[ωB97X-D3(BJ)] the transition state of the gas-phase ligand exchange MoO2Br2 + SiH2Cl2 → MoO2BrCl + SiH2BrCl, singlet path: r_Mo–Br (breaking bond) = 2.57 Å, bond order (Mayer) of the Mo–Br bond undergoing cleavage = 0.68, r_Si–Cl (breaking bond) = 2.30 Å, bond order (Mayer) of the Si–Cl bond undergoing cleavage = 0.67, incipient Mo–Cl bond distance = 2.53 Å, BO_Mayer(Mo–Cl) of the forming bond = 0.55
[ωB97X-D3(BJ)] the reactant complex of the gas-phase silylation MoBr4 + SiH4 → Mo(SiH3)Br3 + HBr, triplet: Mo–Br distance (bond broken in the reaction) = 2.38 Å, Mayer bond order (MBO) of the Mo–Br bond cleaved during the reaction = 1.16, H–Si distance (bond broken in the reaction) = 1.51 Å, Mayer bond order (MBO) of the H–Si bond cleaved during the reaction = 0.68, distance between the Mo and Si atoms that become bonded in the reaction = 3.16 Å, Mayer bond index of the Mo-Si bond that the reaction creates = 0.19
[ωB97X-D3(BJ)] intermediate of the gas-phase reaction MoO2Br2 + Si(NH2)3 → MoO2Br + SiBr(NH2)3, doublet, with both the old and the new bonds; second reactant: a molecular model of a K centre, which is a threefold Si with an unpaired electron; surface modeled: silicon nitride: Mo–Br distance (bond broken in the reaction) = 2.56 Å, Mayer bond order (MBO) of the Mo–Br bond cleaved during the reaction = 0.59, distance between the Si and Br atoms that become bonded in the reaction = 2.39 Å, Mayer bond index of the Si-Br bond that the reaction creates = 0.71
[ωB97X-D3(BJ)] the product complex of the gas-phase ligand exchange MoO2Br2 + Zn(C2H5)2 → MoO2(C2H5)Br + Zn(C2H5)Br, singlet: Mo–Br distance (bond broken in the reaction) = 2.91 Å, Mayer bond order (MBO) of the Mo–Br bond cleaved during the reaction = 0.41, Zn–C distance (bond broken in the reaction) = 4.18 Å, Mayer bond order (MBO) of the Zn–C bond cleaved during the reaction = 0.00, distance between the Mo and C atoms that become bonded in the reaction = 2.10 Å, Mayer bond index of the Mo-C bond that the reaction creates = 1.07
[ωB97X-D3(BJ)] transition state for MoO₂Br₂ + Si(OH)(OSiH₃)₃ → MoO₂(OH)Br + SiBr(OSiH₃)₃ in the gas phase, singlet path; second reactant: a molecular model of a lone silanol; surface modeled: silica: r_Mo–Br (breaking bond) = 2.73 Å, bond order (Mayer) of the Mo–Br bond undergoing cleavage = 0.49, r_Si–O (breaking bond) = 2.32 Å, bond order (Mayer) of the Si–O bond undergoing cleavage = 0.20, incipient Mo–O bond distance = 1.98 Å, BO_Mayer(Mo–O) of the forming bond = 0.62
[ωB97X-D3(BJ)] gaseous MoBr(CO)⁻, quintet, anion of: bromo(carbonyl)molybdenum: Mo-Br internuclear distance = 2.586 Å, Mo-C internuclear distance = 1.954 Å, bond angle ∠(Br–Mo–C) = 180 deg
[PBE0-D3(BJ)] gaseous MoOBr4: Mo-Br coordination bond length, from central Mo to ligand Br = 2.439 Å, Mo-O coordination bond length, from central Mo to ligand O = 1.633 Å, q(Mo) from IAO population analysis, central atom = 1.30 e, Bader charge on the central Mo = 2.18 e
[ωB97X-D3(BJ)] first-order saddle point on the gas-phase protolysis pathway from MoO₂Br₂ + HCl to MoO₂BrCl + HBr, on the S = 0 spin surface: r_Mo–Br (breaking bond) = 2.68 Å, bond order (Mayer) of the Mo–Br bond undergoing cleavage = 0.59, r_H–Cl (breaking bond) = 1.63 Å, bond order (Mayer) of the H–Cl bond undergoing cleavage = 0.37, incipient Mo–Cl bond distance = 2.49 Å, BO_Mayer(Mo–Cl) of the forming bond = 0.64
[ωB97X-D3(BJ)] reactant-side complex (gas-phase ligand exchange, MoO₂Br₂ + Al(C₂H₅)₃ → MoO₂(C₂H₅)Br + Al(C₂H₅)₂Br), singlet state: Mo–Br distance (bond broken in the reaction) = 2.36 Å, Mayer bond order (MBO) of the Mo–Br bond cleaved during the reaction = 1.10, Al–C distance (bond broken in the reaction) = 1.98 Å, Mayer bond order (MBO) of the Al–C bond cleaved during the reaction = 1.00, distance between the Mo and C atoms that become bonded in the reaction = 3.80 Å, Mayer bond index of the Mo-C bond that the reaction creates = 0.00
[ωB97X-D3(BJ)] homogeneous gas-phase silylation step MoO₂Br₂ + Si₂H₆ → MoO₂(SiH₃)Br + SiH₃Br: internuclear separation of the reacting Mo–Br bond in the first reactant = 2.38 Å, first-reactant Mayer bond order for the Mo–Br bond that undergoes reaction = 1.03, Mo Hirshfeld charge (first reactant) = 0.83 e, length of the reacting Si–Si bond in the second reactant = 2.33 Å, Si-Si Mayer bond order (reacting bond, second reactant) = 0.95, reaction-site Si charge in the second reactant from Hirshfeld population analysis = 0.2 e
[ωB97X-D3(BJ)] post-reactive complex in the gas-phase abstraction reaction of MoBr₄ with SiH₃ to give MoBr₃ and SiH₃Br, total spin 3/2: Mo–Br distance (bond broken in the reaction) = 2.71 Å, Mayer bond order (MBO) of the Mo–Br bond cleaved during the reaction = 0.43, distance between the Si and Br atoms that become bonded in the reaction = 2.27 Å, Mayer bond index of the Si-Br bond that the reaction creates = 0.93
[ωB97X-D3(BJ)] transition state of the gas-phase reaction MoO2Br2 + Si(OCH3)(OSiH3)3 → MoO2(OSi(OSiH3)3)Br + CH3Br, singlet path; second reactant: a molecular model of a methoxy group; surface modeled: silica: r_Mo–Br (breaking bond) = 2.61 Å, bond order (Mayer) of the Mo–Br bond undergoing cleavage = 0.71, r_C–O (breaking bond) = 2.14 Å, bond order (Mayer) of the C–O bond undergoing cleavage = 0.24, incipient Mo–O bond distance = 2.01 Å, BO_Mayer(Mo–O) of the forming bond = 0.52